DFT results

As measured, HfO2 (PbCl2 type, Pnma) has a bulk modulus of 340 GPa. With r²SCAN, we obtain for hafnium(IV) oxide (Pca2<sub>1</sub>) a rate of change of the top mode's frequency with pressure of 3.2 cm-1/GPa, a mode gamma of the highest-energy phonon of 0.96, a minimum mode Grüneisen parameter γ<sub>min</sub> (ω ≥ 50 cm-1) of 0.81 and a bulk modulus (K) of 222 GPa. With r²SCAN, we obtain for Gd2 Ge1 O5 (C2/c) (at T = 300 K) a lattice thermal conductivity of 2.6 W/m-K, a k<sub>L</sub> (no isotope scattering) of 2.6 W/m-K, a phonon thermal conductivity for a grain size of 100 nm of 2.0 W/m-K, a lattice thermal diffusivity of 1.2 mm²/s, a heat capacity at constant volume (C<sub>v</sub>) of 2.22 MJ/(m³ K) and a heat-capacity-weighted relative anharmonic linewidth (% of phonon frequency) of 2.4. Calculations on Ag2 In2 Se6 Si1 (Cc) with r2SCAN+rVV10 and r2SCAN yield a C46 of -3.6 GPa. Calculations on Ga1 O6 Sc3 (Cmc2<sub>1</sub>) with r²SCAN yield a √⟨u_a²⟩ of O at 298 K of 0.078 angstrom, an rms vibrational amplitude of O in the b direction at 298 K of 0.075 angstrom and a 298 K rms displacement ⟨u_c²⟩^(1/2) of oxygen atoms of 0.070 angstrom. Calculations on Ag2 Ge1 S1 Se2 (Cmc2<sub>1</sub>) with r2SCAN and r2SCAN+rVV10 yield a highest longitudinal-optic (LO) polar mode frequency of 358 cm⁻¹. With r²SCAN, we obtain for Be2 Se1 Te1 (P-4m2) (at T = 300 K) a median mean free path of heat-carrying phonons of 120 nm, a median heat-carrier speed of 2.6 km s⁻¹ and a κ-weighted median phonon relaxation time of 46 ps. With r²SCAN, we obtain for Ag2 Be1 Ge1 Se4 (I-4) a largest linear electro-optic coefficient of 6.73 pm/V, a maximum electro-optic figure of merit n³r of 153 pm/V and a largest n³r divided by the dielectric constant along the field of 14.4 pm/V. With r2SCAN+U and HSE06, we obtain for ZnNi2IrO6 (R3) a highest longitudinal-optic (LO) polar mode frequency of 688 cm⁻¹. Calculations on holes in TaCoGe (Pnma) with r2SCAN + SOC (remark: The undoped crystal's own electrons and holes change the coefficient by 10 μV/K or more up to 10²¹ per cm³ at 300 K, up to 10²¹ at 600 K and up to 10²¹ at 900 K, and the second set's often at heavier doping and lower temperature too. Those values, of which some even have their sign reversed, hang on the overlap, and on giving electrons and holes the same relaxation time. HSE06 gives these bands no gap) yield a S at carrier concentration 1e+18 cm⁻³ and T = 600 K of -9 μV K⁻¹, a S at carrier concentration 1e+19 cm⁻³ and T = 600 K of -9 μV K⁻¹, a S at carrier concentration 1e+20 cm⁻³ and T = 600 K of -6 μV K⁻¹ and a S at carrier concentration 1e+21 cm⁻³ and T = 600 K of 17 μV K⁻¹. Calculations on Ba1 Pd2 Si2 (Cmcm) with r²SCAN yield a superconducting T<sub>c</sub> for a Coulomb pseudopotential of 0.10 of 0.00 K and a superconducting T<sub>c</sub> for a Coulomb pseudopotential of 0.16 of 0.00 K. With r2SCAN+rVV10, we obtain for Bi2 Mg2 Zn1 (Ibam) a single-axis rms displacement u<sub>rms</sub> (Mg, 298 K) of 0.150 angstrom, a single-axis rms displacement u<sub>rms</sub> (Zn, 298 K) of 0.146 angstrom and a single-axis rms displacement u<sub>rms</sub> (Bi, 298 K) of 0.129 angstrom. Calculations on monoclinic Cu2SiS3 (Cc) with r²SCAN yield a hole Fröhlich coupling constant of 0.44 and a Fröhlich coupling constant α<sub>e</sub> of 0.22. Calculations on Co2 Fe1 Si1 (Fm-3m) with PBEsol yield an electron–phonon transport coupling constant λ<sub>tr</sub> for minority-spin carriers of 0.90. Calculations on Dy1 O1 P1 Zn1 (R-3m) (at T = 600 K) with r²SCAN yield a lattice thermal conductivity of 3.7 W/m-K, a k<sub>L</sub> (no isotope scattering) of 3.8 W/m-K, a phonon thermal conductivity for a grain size of 100 nm of 2.7 W/m-K, a lattice thermal diffusivity of 1.5 mm²/s, a heat capacity at constant volume (C<sub>v</sub>) of 2.45 MJ/(m³ K) and a heat-capacity-weighted relative anharmonic linewidth (% of phonon frequency) of 3.9. Calculations on Cd4BeSe5 (I-4) with r2SCAN + SOC yield a Seebeck coefficient along a at zero doping and T = 900 K of -570 μV K⁻¹ and a thermopower S (undoped, c direction, 900 K) of -588 μV K⁻¹. Calculations on C<sub>8</sub>H<sub>6</sub>N<sub>6</sub>NiZn (C2/c) with r2SCAN and r2SCAN+rVV10 yield a high-frequency relative permittivity of 2.58, a refraction index of 1.60, a Δn of 0.141, a sub-bandgap reflectance of 0.054, an optical polarizability of 23.4 Å³ per formula unit and a highest longitudinal-optic (LO) polar mode frequency of 3119 cm⁻¹. Calculations on mobile holes (h⁺) in LiH<sub>4</sub>IO<sub>6</sub>·H<sub>2</sub>O (P-1) with r2SCAN + SOC yield a S at carrier concentration 1e+18 cm⁻³ and T = 300 K of 683 μV K⁻¹, a S at carrier concentration 1e+19 cm⁻³ and T = 300 K of 485 μV K⁻¹, a S at carrier concentration 1e+20 cm⁻³ and T = 300 K of 289 μV K⁻¹ and a S at carrier concentration 1e+21 cm⁻³ and T = 300 K of 108 μV K⁻¹. With r²SCAN, we obtain for Al6 Ca4 Cr1 O16 (I-4) (remark: signs depend on the cell's orientation) a linear electrooptic coefficient r41 (electronic only) of 0.08 pm/V, a linear electrooptic coefficient r63 (electronic only) of 0.08 pm/V, a linear electrooptic coefficient r51 (electronic only) of -0.53 pm/V and a linear electrooptic coefficient r13 (electronic only) of -0.53 pm/V. Calculations on S4 Sc5 Si1 (I4/m) with r²SCAN yield a resistivity at room temperature with current parallel to a of 24 μΩ cm and a resistivity ρ<sub>c</sub> at room temperature of 19 μΩ cm. With r2SCAN+rVV10, we obtain for FeTa2S6 (Cm) (at 300 K) an a-axis lattice thermal conductivity of 34 W/m-K, a κ<sub>lat</sub> (b axis) of 33 W/m-K and a κ<sub>L</sub> along c of 5.7 W/m-K. Calculations on Fe2 O5 Zr1 (Cmcm) (at T = 600 K) with r2SCAN+U yield a cutoff frequency for 50% of the phonon heat transport of 59 cm⁻¹ and a cutoff frequency for 90% of the phonon heat transport of 272 cm⁻¹. Calculations on Cd1 Cu2 S2 Se2 Si1 (C2) (at T = 300 K) with r²SCAN yield a lattice thermal conductivity of 3.2 W/m-K, a k<sub>L</sub> (no isotope scattering) of 3.3 W/m-K, a phonon thermal conductivity for a grain size of 100 nm of 1.5 W/m-K, a lattice thermal diffusivity of 1.8 mm²/s, a heat capacity at constant volume (C<sub>v</sub>) of 1.83 MJ/(m³ K) and a heat-capacity-weighted relative anharmonic linewidth (% of phonon frequency) of 3.4. With r2SCAN and r2SCAN+rVV10, we obtain for Al1 P1 S1 Se3 (P1) a high-frequency relative permittivity of 5.80, an ionic dielectric constant ε<sub>ion</sub> of 2.25, a refraction index of 2.41, a Δn of 0.077, a sub-bandgap reflectance of 0.171 and an optical polarizability of 22.0 Å³ per formula unit. Calculations on lithium yttrium borohydride (P-42m) with r2SCAN and r2SCAN+rVV10 (remark: signs depend on the cell's orientation) yield a Pockels coefficient r<sub>41</sub> of -1.97 pm/V and a Pockels coefficient r<sub>63</sub> of -1.13 pm/V.